DFT results

Hf2NbTi2C5 [#44]
functional: DFT-r2SCAN
density of states within about 0.2 eV of the Fermi level: 0.193 states/eV per atom

YIn3, (111)-cut slab, thickness ~10 Å, Tl replacing the outermost In atoms
functional: DFT-PBEsol
remark: doubtful
density of states within about 0.2 eV of the Fermi level: 0.548 states/eV per atom

Li2GaPTe, (110) film, about 10 Å thick (on the ordered crystal's own axes), with Cu for the outermost Li
functional: DFT-PBE
remark: doubtful
density of states within about 0.2 eV of the Fermi level: 0.382 states/eV per atom

rutile MoO2(001), 8.0 Å thick film
functional: revPBE
density of states within about 0.2 eV of the Fermi level: 0.590 states/eV per atom